Simulation summary

Crystal & Space group & System & Method & Remark & Result \\
\hline
hexagonal La2O3 & P-3m1, no. 164 & Ti_La defect & r2SCAN & - & Q_Bader(Ti), q = +1 2.21 e; Q_Bader(Ti), q = 0 1.92 e; Q_Bader(Ti), q = -2 1.23 e; Q_Bader(Ti), q = -4 0.89 e; Q_Bader(Ti), q = -5 0.77 e \\
isolated neutral Zr–Cs atom pair & - & most stable electronic state found within the spin-unrestricted approach & scalar-relativistic r²SCAN & - & 2M_S at R = 0.8 Å 1; 2M_S at R = 0.9 Å 3; 2M_S at R = 1 Å 3; 2M_S at R = 1.1 Å 3; 2M_S at R = 1.2 Å 1; 2M_S at R = 1.3 Å 5 \\
the gas-phase reaction PdCp2 → PdCp + Cp & - & - & PBE0-D3(BJ) & not checked against measurements; a ground state's spin is unsure; a structure keeps a stray imaginary mode & bond dissociation enthalpy (BDE) at 298 K 248.5 kJ/mol; reaction entropy at 298 K and 1 bar 192 J/(mol K) \\
As substituting for Si at the coincidence interface of C54 TiSi2(001) with Si-terminated 3C-SiC(111) & - & substituting on the most open Si site, one solute atom per 0.59 nm², matched at 3:7 surface cells, rotated by 10.7°, SiC strained by 1.6% and 1%, with a the shortest axis and c the longest & r2SCAN & not checked against measurements; an idealized interface, with no sites tried inside the SiC & solute segregation energy, referenced to a substitutional site in bulk TiSi2 (negative values favour segregation) 0.32 eV \\